First-principles data

## Σ51 (551)[1-10] symmetric tilt grain boundary in fcc Rh
DFT-r2SCAN results
shortest Rh-Rh distance: 2.37 Å